Crystal  Space group  Case  Functional  Remark  Solution energy (against bulk Si and bulk Ti) [eV]
TiC  Fm-3m, #225  Si substituting for Ti  PBEsol on r²SCAN geometries  not checked against measurements  4.12